First-principles data

Compound, Case, Theory, Remark, Equilibrium charge state for E_F = E_VBM of a-La₂O₃ [e], "q(E_F = E_CBM), a-La₂O₃ [e]"
H_i point defect near the interface of a-La₂O₃ on a-SiO₂, "interface 2, depth 3.0 Å into a-La₂O₃, CN(La) = 1 and CN(O) = 1 for charge +1, CN(La) = 3 for charge -1", TASK, one site in one model; shallow levels aren't counted; its depth differs with its charge, 1, -1